Calculated properties

HfRuSn in P-62m by r2SCAN meta-GGA => unscreened plasma frequency 1.27 eV, Fermi velocity vF (rms) 2.09 ×10⁵ m/s, ρλ 79.1 ×10⁻¹⁶ Ω m², lowest plasma frequency ωp 1.23 eV, Drude plasma energy (maximum over directions) 1.34 eV, ρλ product along the best axis 73.7 ×10⁻¹⁶ Ω m²
HfNiIrIn in F4̄3m by r2SCAN meta-GGA => absorption cross section per unit volume of a small sphere in water from 400 to 700 nm 12 μm²/μm³, absorption cross section per unit volume of a small sphere in water from 700 to 1350 nm 7.4 μm²/μm³